First-principles data

## InTa2S6 (P-3m1)
DFT-r2SCAN results
density of states at the Fermi level with spin-orbit coupling: 0.27 per eV per atom

## K3TlTe4 (Immm)
r2SCAN+rVV10 results
density of states at the Fermi level with spin-orbit coupling: 0.16 per eV per atom